First-principles data

LDA+SOC run on UWC2 (space group Pnma), (001) surface, 5.5 Å film finished: E_vac − E_F = 5.0 eV
PET-OMAD-S (machine-learned potential) run on Zr4AuC2As (space group P-6m2), Ta substituting for Zr (site 2 of 2), 1 in 16 finished: substitution energy E_sub = 0.5 eV
HSE06 run on Al₄Cu₅Ni (space group Cm), (010) surface, d_slab = 4.1 Å finished: computed energy gap = 0.0 eV
HSEsol run on Li₂FrAs, (010)-oriented film, ≈14-Å-thick layer with the outermost Li substituted by Na, indices in the ordered crystal's lattice basis finished: ionisation energy = 2.1 eV
r²SCAN run on NiHfSi₃ (space group Cmmm), (100) surface, d_slab = 5.8 Å finished: electronic density of states near the Fermi level (within about 0.2 eV) = 0.461 states/eV per atom
HSE06 run on Zn₄Pt₄Sr₃ (space group I4̄2m), neutral V_Zn, 33 atoms per supercell finished: electronic density of states near the Fermi level (within about 0.4 eV) = 0.311 states/eV per atom
HSE06 run on Hf₂Se, (0001)-oriented film, around 12 Å in thickness finished: E_vac − E_F = 4.1 eV
MACE-MPA-0 (machine-learned potential) run on MoScB₂ (space group Amm2), neutral V_B (8-fold site), 28-atom host supercell, chemical potentials taken from the elemental phases finished: energy of formation = 1.9 eV
HSE06 run on IrGeSe, (001)-oriented film, ≈14-Å-thick layer with the outermost Se substituted by S, indices in the ordered crystal's lattice basis (remark: doubtful: this k-mesh is coarse for a metal) finished: E_vac − E_F = 4.7 eV
MS-PBEl run on Cu3Au-type Pt₃Ti, As_Pt, 1 in every 24 substituted finished: electronic density of states near the Fermi level (within about 0.4 eV) = 0.737 states/eV per atom
vdW-DF2 run on Zn₂RuZr₃ (space group P3̄m1), neutral Bᵢ, 36-atom host supercell, chemical potentials taken from the elemental phases (remark: doubtful: it includes the strain energy of another functional's geometry) finished: energy of formation = 0.7 eV
HISS+SOC run on VFr₂OF₅ (space group I4mm), (100) surface, d_slab = 6.3 Å finished: computed lowest direct bandgap = 5.798 eV
HSE06 run on AgIn (space group P6/mmm), (10-10) surface, 18.1 Å film (remark: doubtful: it includes the strain energy of another functional's geometry) finished: γ_surf = 0.5 J/m^2
r²SCAN run on Pd₃Te₃Se (space group Cm) finished: v_t (polycrystal) = 1.729 km/s, Debye temperature from elastic constants = 204.5 K
r²SCAN run on CuRb₂F₅ (space group P4/mmm), neutral V_F (5-fold site), 32 atoms per supercell finished: total spin moment per cell = 1 μ_B, largest local spin magnetic moment μ_spin = 1.156 μ_B
PBEsol run on Co4NiCu3 (space group R-3m) finished: electronic density of states near the Fermi level (within about 0.4 eV) = 1.093 states/eV per atom, spin polarisation near the Fermi level = -66.09 %, largest local spin magnetic moment μ_spin = 1.634 μ_B
HLE16 run on NiCuSrF₆ (space group C2), (100) surface, d_slab = 10.8 Å finished: largest local spin magnetic moment μ_spin = 1.648 μ_B
PBEsol run on GaZn₂Y, (101̄0)-oriented film, around 7 Å in thickness, indices relative to the ordered structure's axes finished: E_vac − E_F = 3.1 eV
HISS+SOC run on Sc3Au2Al3Zn (space group Cm) finished: computed energy gap = 0.0 eV
HSE06 run on Ga₄In₄As₃Sb₅ (space group Pmm2) finished: computed energy of the lowest unoccupied state relative to the highest occupied state = 0.158 eV
PBEsol+SOC run on ReTl₂Cl₆ (space group Fm3̄m), (111) surface, d_slab = 5.6 Å (remark: not the ground state) finished: computed energy gap = 0.6 eV
r²SCAN run on BaY2O4 (space group Cmcm), neutral Y vacancy, 28-atom cell, from the pure elements finished: energy of formation = 13.0 eV
HSE06 run on SiSn (space group Pnnm) finished: computed energy gap = 1.0 eV
optB86b-vdW run on ScRu2P2 (space group I4/mmm), (100) surface, 7.9 Å film finished: E_vac − E_F = 4.6 eV